Calculated properties

- tetragonal BiNiO4 (I41md, No. 109): r²SCAN+U bulk modulus B0 146 GPa
- tetragonal BaMg8Hg16Cd7S32 (I-42m, No. 121), (110) facet: r²SCAN surface energy per unit area 0.37 J m⁻²
- TiTaSe4 (P2/m): r²SCAN+rVV10 net spin moment 0.00 μB/atom
- chalcopyrite copper thiogallate: r²SCAN Wulff shape elongation 1.22, equilibrium crystal shape (ECS) flatness 1, dominant facet family's share of the equilibrium crystal shape (ECS) area 39 %, area-weighted mean surface energy from the Wulff construction 0.58 J m⁻², energy of formation for a particle 5 nanometres in size -0.624 eV per atom, degree of sphericity of the equilibrium crystal habit 0.92
- monoclinic CuPt2S4 (P2/m, No. 10): HSE06 calculated smallest valence-to-conduction band separation at the same k-point 1.52 eV, calculated band gap with SOC 1.03 eV, theoretical density 7.67 g/cc, energy relative to competing phases -4 meV per atom
- orthorhombic K2Zn3S4 (Ibam, No. 72): r²SCAN V/N 22.8 Å³ per atom
- cubic Sr26MnO27 (Fm-3m, No. 225): r²SCAN0 V/N 16.7 Å³ per atom
- monoclinic AgAuTeS3 (P21/m, No. 11): r²SCANh E_f -0.08 eV per atom
- orthorhombic ordered Hg0.6Zn0.4Se0.8S0.2 (Imm2, No. 44): r²SCAN+rVV10 shear modulus of elasticity 18 GPa, elastic modulus 49 GPa
- tetragonal FeTiTaO6 (P42nm, No. 102): HSE06 V/N 10.8 Å³ per atom
- trigonal NiIrCl6 (P-31c, No. 163), (0001) facet: r²SCAN+rVV10 WF 6.93 eV
- chalcopyrite copper aluminium ditelluride, mercury substituting for aluminum: the study of a defect (r²SCAN, against HSE06's band edges) ΔEf of the defect at midgap under optimal growth conditions for its formation -0.30 eV
- orthorhombic La2SnO (Cmcm, No. 63): r²SCAN+rVV10 bulk modulus B0 68 GPa
- La3Ga5HfO14 (P321): r²SCAN theoretical density 6.30 g/cc, energy relative to competing phases 2 meV per atom, cohesive energy 6.02 eV per atom
- rhombohedral dizinc stannate (Zn2SnO4) (R-3, No. 148): r²SCAN+rVV10 shear modulus of elasticity 37 GPa, elastic modulus 98 GPa
- cubic Ca3SbBr3 (Pm-3m, No. 221): r²SCAN+rVV10 V/N 31.9 Å³ per atom